{"compound": "KBi2NbO6", "space_group": "C2/m", "method": "MACE-MPA-0 (machine-learned potential)", "remark": "without LO-TO splitting", "highest zone-center phonon frequency [cm⁻¹]": 802}
{"compound": "Li2CrO2", "space_group": "P-3m1", "method": "HSE06", "remark": "not the ground state", "lowest optical phonon at the zone centre (negative if imaginary) [cm⁻¹]": -129.9}